DFT results

Ga2O10Pd7 in C2/m, no. 12 was studied in r2SCAN meta-GGA, where its volume equals 12.4 Å³ per atom.
The (210) facet of ordered Hf0.5Zr0.5Au2 in P4/mmm, no. 123 was studied in r2SCAN meta-GGA, where its surface energy equals 1.54 J/m².
Within r2SCAN meta-GGA, Au7Mn in Fm-3m, no. 225 is found to have a magnetisation of 0.00 T and a size of the spin polarisation at Fermi level of 0.00 %.
ordered Mg0.5Zn0.5Se in R3m, no. 160 (temperature: 300) was studied in r2SCAN+rVV10, where its lattice thermal conductivity along c at 300 K by the Boltzmann equation in r2SCAN equals 12.49 W/(m K) and its rise in the lattice thermal conductivity in r2SCAN with dispersion forces at 300 K with one isotope of each element equals 6.2 %.
Cu4MgNb2Te8 in I-4m2, no. 119 (temperature: 600, carriers: holes, doping: 19) was studied in r2SCAN meta-GGA, where its ratio of the best axis's peak power factor with holes at 600 K by AMSET to the worst axis's at that doping equals 4.2, its peak figure of merit with holes at 600 K for an assumed lattice equals 0.76, its holes' deformation potential equals 1.4 eV, its electronic permittivity, as AMSET was given it equals 7.5, its static permittivity, as AMSET was given it equals 8.2 and its polar phonon's effective energy equals 22 meV.
Within strained cells' stresses (r2SCAN+rVV10), HfSe3Sn in Pnma, no. 62 (temperature: 600, bands: hse06, carriers: electrons, doping: 19) is found to have a longitudinal modulus, as AMSET was given it of 52 GPa.
Within r2SCAN meta-GGA, O3RaSi in P-1, no. 2 is found to have a shear modulus of 21 GPa and a Young's modulus of 58 GPa.
Within DFT-LDA, F6Li3U in Cmcm, no. 63 (compare: mixture) is found to have a volume in LDA of 9.85 Å³ per atom, a formation energy in LDA of -3.232 eV per atom and a largest moment on an atom in LDA of 2.45 μB.
Within r2SCAN+U, CoCr3O12Rh in P-1, no. 2 is found to have an energy of formation of -1.44 eV per atom.
Br4Cl6Cs4Mg3 in Cmce, no. 64 (temperature: 300) was studied in Boltzmann equation in PET-MAD, on a structure that the potential relaxed and DFT didn't, where its share of the lattice thermal conductivity that is tunnelling between modes at 300 K by the Boltzmann equation in a learned potential equals 46.04 %, its share of the heat-carrying phonons' scattering that is by four-phonon collisions at 300 K by the Boltzmann equation in a learned potential equals 17.0 %, its free path beyond which half of the heat is carried at 300 K by the Boltzmann equation in a learned potential equals 5.1 nm, its lattice thermal conductivity along a at 300 K by the Boltzmann equation in a learned potential equals 0.46 W/(m K), its lattice thermal conductivity along b at 300 K by the Boltzmann equation in a learned potential equals 0.24 W/(m K) and its lattice thermal conductivity along c at 300 K by the Boltzmann equation in a learned potential equals 0.37 W/(m K).
The (01-12) facet of Al2O4Pt5 in P-3m1, no. 164 was studied in r2SCAN meta-GGA, where its work function equals 5.17 eV.
The (110) facet of CCr2 in Pbcn, no. 60 was studied in r2SCAN meta-GGA, where its work function equals 3.71 eV.
MgCr2O4 in Fd-3m (temperature: 300) was studied in Boltzmann equation in PET-OMat, on a structure that the potential relaxed and DFT didn't (remark: without scattering by spins), where its mean lattice thermal conductivity at 300 K by the Boltzmann equation in a learned potential equals 51.43 W/(m K), its lattice thermal conductivity in its best direction at 300 K by the Boltzmann equation in a learned potential equals 51.43 W/(m K), its lattice thermal conductivity in its worst direction at 300 K by the Boltzmann equation in a learned potential equals 51.43 W/(m K), its ratio of the best direction's lattice thermal conductivity to the worst's at 300 K by the Boltzmann equation in a learned potential equals 1.00, its mean lattice thermal conductivity with one isotope of each element at 300 K by the Boltzmann equation in a learned potential equals 52.52 W/(m K) and its lattice thermal conductivity along a at 300 K by the Boltzmann equation in a learned potential equals 51.43 W/(m K).
AgZnAuSiTe4 in I-4 was studied in HSE06+D3, where its volume equals 28.1 Å³ per atom.
Li3Mn3Sn2 in Pn-3m, no. 224 was studied in r2SCAN meta-GGA, where its energy of formation equals -0.20 eV per atom.
Within HSE06 hybrid DFT, B6Rb4Sb11 in F23, no. 196 is found to have a volume of 34.3 Å³ per atom.
Within phonons at Γ and the response to a field (r2SCAN+rVV10), S3TaTl in Pnma, no. 62 (temperature: 600, bands: hse06, carriers: electrons, doping: 19) is found to have a static permittivity, as AMSET was given it of 71.0 and a polar phonon's effective energy of 20 meV.
Within r2SCAN meta-GGA, FeMgO6SrY in Pc, no. 7 is found to have a shear modulus of 85 GPa and a Young's modulus of 217 GPa.
Within r2SCAN meta-GGA, As5Sn2 in P-1, no. 2 is found to have a density of 5.85 g/cm³, an energy above competing phases of 48 meV/atom, a cohesive energy of 2.98 eV/atom and a states at Fermi level of 0.26 per eV per atom.
Within r2SCAN meta-GGA, the (101) facet of GeS2 in I-42d, no. 122 is found to have a surface energy of 0.55 J/m².
Al2Ga2OsRu in P4/mmm, no. 123 was studied in Meep, on r2SCAN, where its wire-grid extinction ratio at 365 nm equals 52.5 dB and its wire-grid transmittance at 365 nm equals 54 %.
Within r2SCAN meta-GGA, Al3MnRu in P4mm, no. 99 is found to have a density of 5.71 g/cm³, an energy above competing phases of 59 meV/atom, a cohesive energy of 4.59 eV/atom and a states at Fermi level of 0.19 per eV per atom.
Within r2SCAN meta-GGA, the (101) surface of Ti2Ru4BeSi in I41/amd is found to have a work function of 4.06 eV.
ordered Hg0.5Zn0.5Te in Pna21, no. 33 was studied in r2SCAN meta-GGA, where its lattice thermal conductivity along a at 300 K by the Boltzmann equation in r2SCAN equals 0.84 W/(m K), its lattice thermal conductivity along b at 300 K by the Boltzmann equation in r2SCAN equals 0.89 W/(m K), its lattice thermal conductivity along c at 300 K by the Boltzmann equation in r2SCAN equals 1.04 W/(m K), its free path beyond which half of the heat is carried at 300 K by the Boltzmann equation in r2SCAN equals 60.7 nm, its mean lattice thermal conductivity with one isotope of each element at 300 K by the Boltzmann equation in r2SCAN equals 0.93 W/(m K) and its share of the heat-carrying phonons' scattering that is by four-phonon collisions at 300 K by the Boltzmann equation in r2SCAN equals 24.8 %.